Computed values

SiCl3CH3* decomposition to CH3* + SiCl3* on an Si-terminated IrSi(011) slab with axes labelled so that b < a < c was studied in harmonic transition-state theory on optB88-vdW//rev-vdW-DF2 (remark: the same calculation in rev-vdW-DF2 missed its lab check on barriers; only an estimate, as no saddle converged), where its log10(k1/s⁻¹), forward step, T = 200 °C equals -1.3, its log10(k1/s⁻¹), forward step, T = 300 °C equals 1.0, its log10(k1/s⁻¹), forward step, T = 400 °C equals 2.7, its log10 of the reverse rate constant in s⁻¹ at 300 °C, per site at unit coverages equals -9.0 and its log10 of the reaction probability per gas-surface collision at 300 °C equals -10.3.